First-principles data

Within PBEsol + Landauer transport, Ti in the core of the Σ13 (431)[-111] STGB in FCC Cu (substituting for Cu, 3.07 solute atoms per nm²) (remark: the same calculation in r2SCAN missed its lab check on pure metals' clean boundaries; may not be converged) is found to have a RA_doped − RA_clean of 0.356 fΩ m², a RA product of 0.496 fΩ m², a mean electron reflectivity of 36.5 % and a Landauer conductance divided by cross-sectional area of 0.7348 ×10¹⁵ S/m².
Within r2SCAN + Landauer transport, the hcp Ru (10-12)[1-210] symmetrical tilt grain boundary containing Cl (substituting for Ru, 2.92 solute atoms per nm²) (remark: this method missed its lab check on pure metals' clean boundaries; may not be converged) is found to have a RA_doped − RA_clean of 0.118 fΩ m², a RA product of 0.662 fΩ m², a mean electron reflectivity of 53.5 % and a Landauer conductance divided by cross-sectional area of 0.8082 ×10¹⁵ S/m².